Computed values

We ran DFT (r2SCAN) on Bi6TeO12 in R-3 and found that its density is 8.80 g/cm^3, its formation energy with respect to competing phases is 13 meV atom⁻¹ and its cohesive energy (E_coh) is 3.89 eV atom⁻¹.

We ran DFT (r2SCAN) on wurtsalt ZnZrN2 in P3m1 and found that its density is 6.24 g/cm^3, its formation energy with respect to competing phases is -57 meV atom⁻¹ and its cohesive energy (E_coh) is 5.31 eV atom⁻¹.

We ran DFT (r2SCAN) on rhombohedral In3SnO6 in R-3 and found that its density is 6.88 g/cm^3, its formation energy with respect to competing phases is 107 meV atom⁻¹, its cohesive energy (E_coh) is 4.45 eV atom⁻¹ and its DOS at E_F is 0.09 per eV per atom.

When Ag8MgAs7Se16 in P-1 is calculated with r2SCANh, the density is 6.09 g/cm^3 and the formation energy with respect to competing phases is 71 meV atom⁻¹.

We ran DFT (r2SCAN) on trigonal LuSc2N3 in P-3m1 and found that its density is 7.07 g/cm^3, its formation energy with respect to competing phases is 20 meV atom⁻¹ and its cohesive energy (E_coh) is 6.58 eV atom⁻¹.

When orthorhombic Sc3Zr2N5 in Immm is calculated with DFT (r2SCAN), the density is 5.53 g/cm^3, the cohesive energy (E_coh) is 6.86 eV atom⁻¹ and the DOS at E_F is 0.196 per eV per atom.

We ran DFT (r2SCAN) on orthorhombic Y2W3O12 and found that its density is 4.27 g/cm^3, its formation energy with respect to competing phases is 17 meV atom⁻¹ and its cohesive energy (E_coh) is 6.74 eV atom⁻¹. Experimentally, Y2W3O12 (Pbcn) has a density of 4.4 g/cm³.

We ran r2SCAN+rVV10 on hexagonal Y3GaN2 in P6_3/mmc and found that its density is 5.64 g/cm^3, its formation energy with respect to competing phases is 118 meV atom⁻¹, its cohesive energy (E_coh) is 5.77 eV atom⁻¹ and its DOS at E_F is 0.32 per eV per atom.

When tetragonal PdCu4 in P4_2/m is calculated with DFT (r2SCAN), the density is 9.80 g/cm^3, the formation energy with respect to competing phases is 14 meV atom⁻¹, the cohesive energy (E_coh) is 4.00 eV atom⁻¹ and the DOS at E_F is 0.30 per eV per atom.

When orthorhombic Y2Ni2In in Cmmm is calculated with DFT-PBEsol, the density is 6.91 g/cm^3, the formation energy with respect to competing phases is -29 meV atom⁻¹ and the DOS at E_F is 0.56 per eV per atom.

When monoclinic Pd6Ag3Ge in C2/m is calculated with DFT (r2SCAN), the density is 10.97 g/cm^3, the formation energy with respect to competing phases is 30 meV atom⁻¹, the cohesive energy (E_coh) is 3.89 eV atom⁻¹ and the DOS at E_F is 0.41 per eV per atom.

We ran DFT-PBEsol on rhombohedral Zr5C4 in R-3m and found that its density is 6.57 g/cm^3, its formation energy with respect to competing phases is 52 meV atom⁻¹ and its DOS at E_F is 0.45 per eV per atom.

When rhombohedral Sc3Zr5N8 in R-3m is calculated with DFT (r2SCAN), the density is 6.19 g/cm^3, the formation energy with respect to competing phases is 7 meV atom⁻¹, the cohesive energy (E_coh) is 6.99 eV atom⁻¹ and the DOS at E_F is 0.24 per eV per atom.

We ran DFT (r2SCAN) on TiHg in P4/mmm and found that its density is 11.09 g/cm^3, its formation energy with respect to competing phases is -29 meV atom⁻¹, its cohesive energy (E_coh) is 2.70 eV atom⁻¹ and its DOS at E_F is 0.67 per eV per atom.

We ran r2SCAN+U on triclinic Ba7SrNi8F32 in P1 and found that its density is 5.09 g/cm^3 and its formation energy with respect to competing phases is 7 meV atom⁻¹.

When orthorhombic Rh5Ga2Ge in Pbam is calculated with DFT (r2SCAN), the density is 10.93 g/cm^3, the formation energy with respect to competing phases is -26 meV atom⁻¹, the cohesive energy (E_coh) is 5.14 eV atom⁻¹ and the DOS at E_F is 0.45 per eV per atom.

When orthorhombic Mn5Co3 in Cmmm is calculated with DFT (r2SCAN), the density is 7.65 g/cm^3, the formation energy with respect to competing phases is 53 meV atom⁻¹, the cohesive energy (E_coh) is 3.94 eV atom⁻¹ and the DOS at E_F is 0.25 per eV per atom.

We ran DFT (r2SCAN) on hexagonal ScGa2 in P6/mmm and found that its density is 5.84 g/cm^3, its formation energy with respect to competing phases is 12 meV atom⁻¹, its cohesive energy (E_coh) is 3.85 eV atom⁻¹ and its DOS at E_F is 0.37 per eV per atom.

When trigonal Na8Tl7Ni8ScF48 in P312 is calculated with hybrid DFT (HSE06), the density is 4.94 g/cm^3 and the formation energy with respect to competing phases is 15 meV atom⁻¹.

We ran DFT (r2SCAN) on orthorhombic AgCdAsO4 in Fdd2 and found that its density is 6.25 g/cm^3, its formation energy with respect to competing phases is -13 meV atom⁻¹ and its cohesive energy (E_coh) is 3.78 eV atom⁻¹.

We ran DFT (r2SCAN) on orthorhombic HoPtGe in Pnma and found that its density is 12.55 g/cm^3, its formation energy with respect to competing phases is 5 meV atom⁻¹ and its DOS at E_F is 0.38 per eV per atom.

We ran DFT (r2SCAN) on tetragonal LaRhC2 in P4_1 and found that its density is 7.27 g/cm^3, its formation energy with respect to competing phases is -39 meV atom⁻¹, its cohesive energy (E_coh) is 6.60 eV atom⁻¹ and its DOS at E_F is 0.06 per eV per atom.

When tetragonal NiTiTeO6 in P4_2nm is calculated with r2SCAN+U, the density is 5.67 g/cm^3 and the formation energy with respect to competing phases is -28 meV atom⁻¹.

We ran DFT (r2SCAN) on rhombohedral AgMgF3 in R-3c and found that its density is 5.27 g/cm^3, its formation energy with respect to competing phases is -11 meV atom⁻¹ and its cohesive energy (E_coh) is 4.22 eV atom⁻¹.

We ran DFT (r2SCAN) on orthorhombic Y5AsSe4 in Immm and found that its density is 5.77 g/cm^3, its formation energy with respect to competing phases is 7 meV atom⁻¹, its cohesive energy (E_coh) is 5.36 eV atom⁻¹ and its DOS at E_F is 0.45 per eV per atom.

When LiBa3Ir2O9 in P63/mmc is calculated with DFT (r2SCAN), the density is 7.58 g/cm^3, the formation energy with respect to competing phases is -28 meV atom⁻¹ and the cohesive energy (E_coh) is 5.17 eV atom⁻¹.

When tetragonal Hg4Te2SeS in I-42m is calculated with r2SCANh, the density is 7.77 g/cm^3 and the formation energy with respect to competing phases is 30 meV atom⁻¹.

We ran DFT (r2SCAN) on antiperovskite Ca3TlN and found that its density is 4.73 g/cm^3, its formation energy with respect to competing phases is 27 meV atom⁻¹, its cohesive energy (E_coh) is 3.39 eV atom⁻¹ and its DOS at E_F is 0.55 per eV per atom.

When LaRhCu in Pnma is calculated with revTPSS, the density is 8.88 g/cm^3 and the DOS at E_F is 0.41 per eV per atom.

When monoclinic MnRuAs2 in P2_1/m is calculated with DFT (r2SCAN), the density is 7.88 g/cm^3, the formation energy with respect to competing phases is 57 meV atom⁻¹, the cohesive energy (E_coh) is 4.19 eV atom⁻¹ and the DOS at E_F is 0.31 per eV per atom.

When orthorhombic CuHg2InTe4 in Pmn2_1 is calculated with r2SCAN+rVV10, the density is 7.00 g/cm^3, the formation energy with respect to competing phases is 6 meV atom⁻¹ and the cohesive energy (E_coh) is 2.51 eV atom⁻¹.

We ran DFT (r2SCAN) on Pd5B in P21/c and found that its density is 10.86 g/cm^3, its formation energy with respect to competing phases is -3 meV atom⁻¹, its cohesive energy (E_coh) is 4.68 eV atom⁻¹ and its DOS at E_F is 0.31 per eV per atom.